{"formula": "In2NP", "sg": "P3m1", "case": "(11-20) surface, 3.8 Å film", "xc": "PET-OMat-S (machine-learned potential)", "surface formation energy [J m-2]": 0.37}
{"formula": "monoclinic MnFe6 (100)", "sg": "C2/m", "case": "4.4-Å-thick slab", "xc": "GGA-PBE", "magnetic moment per atom [Bohr magnetons per atom]": 2.42}
{"formula": "YScN2", "sg": "P4/mmm", "xc": "PET-OMat-S (machine-learned potential)", "Hill-averaged shear modulus GH [GPa]": 130.3, "VRH Young's modulus [GPa]": 311.3, "c11 [GPa]": 344.6, "c12 [GPa]": 76.65, "c13 [GPa]": 86.96, "c33 [GPa]": 340.5}
{"formula": "zinc-blende InSb (110)", "sg": "F-43m", "case": "4.7-Å-thick slab", "lab value": "electron affinity = 4.59 eV (single crystal, (110) face, photoelectric threshold minus gap)", "xc": "HSE", "E_vac − E_CBM [eV]": 3.49}